DFT results

r2SCAN+rVV10 gives VPd2Al (Fm-3m) (cell parameters taken from VNi2Al) an electronic density of states near the Fermi level (within about 0.2 eV) of 0.722 states/eV per atom, an average electron speed at the Fermi level of 3.547 10⁵ m/s, a spin polarisation in the vicinity of the Fermi level of 40.21 % and a largest on-site spin moment of 1.711 μB.
BLYP gives Ir3WO8 (Immm) a magnetization M of 0.0 μ_B/atom.
PET-MAD-S 1.6 (machine-learned potential) gives CsYTe2 (P63/mmc) a lowest zone-center optical phonon frequency (negative if imaginary) of 29.50 1/cm, a directionally averaged lattice thermal conductivity κL at 300 K of 2.122 W/(m K), a 300 K lattice thermal conductivity (LTC) transverse to the c axis of 2.473 W/(m K), a lattice thermal conductivity parallel to c (300 K) of 1.420 W/(m K) and a Tr(κL)/3 at 300 K with zero isotopic mass variance of 2.131 W/(m K).
OFR2 gives SrSbAsO6 (P312) a volume per atom of 14 Å3/atom.